HSE06 predicts that the In_P point defect near the Al2O3/In-terminated InP(001) heterointerface (7.8 Å into the InP from interface 2, the lower cation-terminated (001) face of InP against Al2O3, at a site bonded to 4 In) (remark: one site in one model; this method missed its lab check) has a vertical transition level relative to the valence band maximum of InP, q = 0 → -1 of 1.21 eV, a reorganization energy in the final charge state, q = 0 → -1 of 0.27 eV, a vertical transition level relative to the valence band maximum of InP, q = -1 → 0 of 0.70 eV, a reorganization energy in the final charge state, q = -1 → 0 of 0.24 eV and a total mass-weighted displacement, 0/-1 of 3.5 amu^½ Å.